DFT results

According to ωB97M-V/SMD//B3LYP-D4, Ga–O bond cleavage in Ga(OH)F(H2O)-OGa(OH)2(H2O) (a cluster model of Ga2O3) by HF2⁻ in aqueous solution (with 3 extra explicit water molecules and 1 M etchant, route where the new group first attaches to the metal) (remark: this method missed its lab check; includes the metal's uptake of water; the metal may hold too few waters; forms with a further bridge, which can be much lower, were left out) has a Gibbs energy ΔG of the post-reactive complex relative to the reactants at infinite separation (25 °C) of -30.3 kJ/mol.
At the ωB97M-V/C-PCM//B3LYP-D4 level, Si-O bond breaking by H2O in the water-solvated Si(OSiH3)2(OH)-OSiH3 cluster model of SiO2 (neat H₂O, associative path, 3 added explicit H₂O) (remark: this method missed its lab check) shows a Gibbs energy ΔG of the post-reactive complex relative to the reactants at infinite separation (25 °C) of 29.9 kJ/mol.
At the LC-ωPBE-D3(BJ)/SMD//B3LYP-D4 level, Si–O bond cleavage in Si(OH)3-OSi(OH)3 (a cluster model of SiO2) by HF2⁻ in aqueous solution (with 3 extra explicit water molecules and 1 M etchant, via an associative route) (remark: this method missed its lab check) shows a Gibbs energy ΔG of the post-reactive complex relative to the reactants at infinite separation (25 °C) of 3.6 kJ/mol.
At the LC-ωPBE-D3(BJ)/SMD//B3LYP-D4 level, Si-Si bond cleavage in SiH2(OH)-SiF3 (a cluster model of silicon) by HF in aqueous solution (with 3 extra explicit water molecules and 1 M etchant, via an associative route) (remark: this method missed its lab check) shows a Gibbs energy ΔG of the post-reactive complex relative to the reactants at infinite separation (25 °C) of -91.2 kJ/mol.
According to ωB97M-V/SMD//B3LYP-D4, the reaction of NH2OH, via its O atom, with the HfO2 cluster model Hf(OH)3-OHf(OH)3 that breaks the Hf–O bond in aqueous solution (with 3 extra explicit water molecules and 1 M etchant, route where the new group first attaches to the metal) (remark: this method missed its lab check; includes the metal's uptake of water; the metal may hold too few waters; forms with a further bridge, which can be much lower, were left out) has a Gibbs energy ΔG of the post-reactive complex relative to the reactants at infinite separation (25 °C) of -69.1 kJ/mol.
At the r2SCAN-D4/SMD//B3LYP-D4 level, Si–Ge bond cleavage in SiF3-GeH3 (a cluster model of SiGe) by OH⁻ in aqueous solution (with 3 extra explicit water molecules and 1 M etchant, via an associative route) (remark: this method missed its lab check) shows a Gibbs energy ΔG of the post-reactive complex relative to the reactants at infinite separation (25 °C) of -160.9 kJ/mol.
At the LC-ωPBE-D3(BJ)/SMD//B3LYP-D4 level, the aqueous cleavage of the Sn-O bond of Sn(OH)3-OIn(OH)2(H2O) (a cluster model of an oxide of In, Ga, Zn or Sn, such as IGZO or ITO) by HF2⁻ (with 3 extra explicit water molecules and 1 M etchant, route where the new group first attaches to the metal) (remark: this method missed its lab check; includes the metal's uptake of water; the metal may hold too few waters; forms with a further bridge, which can be much lower, were left out) shows a Gibbs energy ΔG of the post-reactive complex relative to the reactants at infinite separation (25 °C) of -97.4 kJ/mol.
At the r2SCAN-D4/SMD//B3LYP-D4 level, Si–Ge bond cleavage in SiH2(OH)-Ge(GeH3)3 (a cluster model of SiGe) by OH⁻ in aqueous solution (with 3 extra explicit water molecules and 1 M etchant, via an associative route) (remark: this method missed its lab check) shows a Gibbs energy ΔG of the post-reactive complex relative to the reactants at infinite separation (25 °C) of -76.5 kJ/mol.
At the LC-ωPBE-D3(BJ)/SMD//B3LYP-D4 level, Ge-H cleavage in Ge(GeH3)(OH)2-H by F⁻ (Ge cluster model, aqueous) (with 3 extra explicit water molecules and 1 M etchant, via an associative route) (remark: this method missed its lab check) shows a Gibbs energy ΔG of the post-reactive complex relative to the reactants at infinite separation (25 °C) of 20.5 kJ/mol.
At the ωB97M-V/SMD//B3LYP-D4 level, the aqueous GaCl2(H2O)-AsH2 + H3PO4 reaction (Ga–As cleavage, GaAs cluster model) (with 3 extra explicit water molecules and 1 M etchant, route where the new group first attaches to the metal) (remark: this method missed its lab check; includes the metal's uptake of water; the metal may hold too few waters) shows a Gibbs energy ΔG of the post-reactive complex relative to the reactants at infinite separation (25 °C) of -10.1 kJ/mol.
According to ωB97M-V/C-PCM//B3LYP-D4, the aqueous scission of the silicon–oxygen bond in SiF3-OSi(OH)F2 (a molecular model for SiO2) by HF in the presence of H3O⁺ (associative mechanism, 3 additional explicit waters, preformed etchant complex at 1 mol/L) (remark: this method missed its lab check) has a Gibbs energy ΔG of the post-reactive complex relative to the reactants at infinite separation (25 °C) of 57.4 kJ/mol.
According to ωB97M-V/SMD//B3LYP-D4, Si–Ge bond cleavage in SiH2F-GeH3 (a cluster model of SiGe) by HF2⁻ in aqueous solution (with 3 extra explicit water molecules and 1 M etchant, via an associative route) (remark: this method missed its lab check) has a Gibbs energy ΔG of the post-reactive complex relative to the reactants at infinite separation (25 °C) of -109.4 kJ/mol.
According to PBE0-D3(BJ)/SMD//B3LYP-D4, the aqueous cleavage of the Ge-O bond of Ge(OH)3-OSi(OH)3 (a cluster model of SiGe's oxide) by HF with H3O⁺ (3 further explicit waters, etchant at 1 mol/L, its parts already together, associative path) (remark: this method missed its lab check) has a Gibbs energy ΔG of the post-reactive complex relative to the reactants at infinite separation (25 °C) of 15.2 kJ/mol.
According to LC-ωPBE-D3(BJ)/SMD//B3LYP-D4, the aqueous cleavage of the Si-N bond of Si(NH2)2F-NHSiH3 (a cluster model of silicon nitride) by NH2OH (by its O) (with 3 extra explicit water molecules and 1 M etchant, via an associative route) (remark: this method missed its lab check) has a Gibbs energy ΔG of the post-reactive complex relative to the reactants at infinite separation (25 °C) of -24.5 kJ/mol.
According to ωB97M-V/C-PCM//B3LYP-D4, the aqueous cleavage of the Si-N bond of SiCl(OH)2-NHSiH3 (a cluster model of nitride with leftover Cl) by water (helped by H3PO4) (with 3 extra explicit water molecules and 1 M etchant, via an associative route) (remark: this method missed its lab check) has a Gibbs energy ΔG of the post-reactive complex relative to the reactants at infinite separation (25 °C) of -20.1 kJ/mol.
At the r2SCAN-D4/SMD//B3LYP-D4 level, the rupture of the Ga–O linkage in [Ga(OH)3-OSi(OH)3]⁻, a cluster model of gallium silicate, on reaction with HF2⁻ under aqueous conditions (with 3 extra explicit water molecules and 1 M etchant, route where the new group first attaches to the metal) (remark: this method missed its lab check; continuum solvation is poor at so high a charge; includes the metal's uptake of water; the metal may hold too few waters; forms with a further bridge, which can be much lower, were left out) shows a Gibbs energy ΔG of the post-reactive complex relative to the reactants at infinite separation (25 °C) of -2.8 kJ/mol.